Simulation summary

compound, method, remark, ΔH_298K of reaction [kJ mol⁻¹]
gas-phase reaction (CH3)2NNH2 → CH3NNH2 + CH3, ωB97M(2)//PBE0-D3(BJ), not checked against measurements, 273.3